Simulation summary

At the rev-vdW-DF2 level, cyclo-C(CHC)CH(O)CHCHCH adsorbed on Rh(100) shows a smallest bond length between C of the adsorbate and Rh of the surface of 1.96 Å, a smallest bond length between O of the adsorbate and Rh of the surface of 2.08 Å, a maximum C-C bond length within the adsorbate of 1.53 Å and an intramolecular C–O bond length of the adsorbed species of 1.42 Å.